First-principles data

| Crystal | Case | Method | Remark | Transition level above valence band of amorphous InGaZnO4 (+6/+2) [eV] |
|---|---|---|---|---|
| an O vacancy with 2 N in place of 2 O beside it near the interface of amorphous SiO2 on amorphous InGaZnO4 (model 2) | 6.6 Å into the amorphous InGaZnO4 from interface 1 | r²SCAN | one site in one model; one charge is only metastable; the glass itself may hold the carrier; involves a charge at which two N have bonded as N2 or its anion; the defect moves or rebonds away from this site; includes a wider rearrangement of the stack; an unsure charge correction; the same calculation in HSE06 missed its lab check | 1.59 |